Computed values

Formula, Symmetry, Theory, Remark, Result
perovskite VHoO3, -, r2SCAN+U, -, shear modulus μ 96 GPa; Young's modulus E 248 GPa
SrLa2CuO5, C2/m, r2SCAN, -, formation energy per atom -2.80 eV atom⁻¹
SnGd2O4, Immm, r2SCAN+rVV10, -, atomic volume 14.3 A^3/atom
AmCo2, I41/amd, r2SCAN, the magnetic order is undecided, total magnetic moment per atom 1.36 μB per atom